Simulation summary

G0W0 from r2SCAN predicts that Al2Ge2O7 (P21/c) has a quasi-particle gap from single-shot GW of 6.76 eV.